When a C dangling bond with three Si back-bonds and added SH near the SiO2 interface on the polar faces of 4H-SiC (1.0 Å into the 4H-SiC from interface 2, the C face, (000-1), of 4H-SiC against SiO2) is calculated with HISS (remark: one site in one model; shallow levels aren't counted; a lower structure may be missing; a nearby site is lower; a lower state of another sort isn't counted; its depth differs with its charge), the lowest-formation-energy charge state with the Fermi level at the valence band edge of 4H-SiC is 1 e and the lowest-formation-energy charge state at the 4H-SiC conduction band minimum is 0.00 e.